{"compound": "gas-phase electron-impact dissociative ionization e + SnBr2I → SnBr2⁺ + I + 2e", "method": "ωB97M-V//ωB97X-D3(BJ)", "remark": "not checked against measurements", "thermochemical threshold energy at 0 K [eV]": 10.27}
{"compound": "Ti(C2H5)(CH3)Cl2(ads) → Ti(C2H4)(CH3)Cl2(ads) + H(ads) on Al-terminated Al3Ti(110)", "method": "harmonic transition-state theory on RPBE//rev-vdW-DF2", "remark": "further bonds break past the saddle", "log10 of the forward rate constant in s⁻¹ (200 °C)": 3.6, "log10 of the forward rate constant in s⁻¹ (300 °C)": 5.3, "log10 of the forward rate constant in s⁻¹ (400 °C)": 6.5, "log10 of the backward rate constant in s⁻¹ (300 °C, per site at unit coverages)": 9.0}
{"compound": "amorphous Si2N2O (1.7 NH2/nm², 3.4 OH/nm², 3.4 NH/nm²)", "system": "HfCl4 adsorbed, surface cell area 1.18 nm²", "method": "r2SCAN+rVV10", "remark": "includes a surface proton's move; one patch of a glass that a learned potential made; the slab has a lower form", "shortest distance from the molecule's Hf to the surface's O [Å]": 1.91, "shortest distance from the molecule's Cl to the surface's H [Å]": 2.24, "elongation of the molecule's most stretched Hf-Cl bond on adsorption [%]": 8, "net Bader charge of the adsorbed molecule [e]": -0.22}
{"compound": "bare W(110)", "system": "reaction Ru(EtCp)2 → C14H17Ru* + H* (by C-H scission; Ru(EtCp)2 = bis(ethylcyclopentadienyl)ruthenium) at a full inhibitor layer of butanal (bound by butanal → C4H7O* + ½ H2; 4.0 per nm²), less one molecule per cell,, 1.48 nm² cell, gas at 10 Pa", "method": "transition-state theory on rev-vdW-DF2//r2SCAN+rVV10", "remark": "not checked against measurements; with estimated vibrations", "Arrhenius activation energy of the reaction from the adsorbed state (250 °C) [eV]": 0.42, "log10 of the rate constant of the reaction from the adsorbed state in s⁻¹ (250 °C)": 8.5, "log10 of the reverse rate constant in s⁻¹ (250 °C)": 6.0, "log10 of the reaction probability per collision (250 °C)": -2.9}